DFT results

Nb(CO)2(a) → Nb(CO)(a) + CO(a) at the Si-terminated NbSi2(10-12) surface was studied in rev-vdW-DF2 (remark: the barrier may be too low, as DFT didn't follow the whole path), where its Nb-C distance in the transition state (breaking bond) equals 3.07 Å, its magnitude of the transition state's imaginary frequency (rigid slab) equals 45 cm-1, its net Bader charge on the adsorbate in the transition state equals -0.03 e and its zero-point correction to the forward barrier equals -0.01 eV.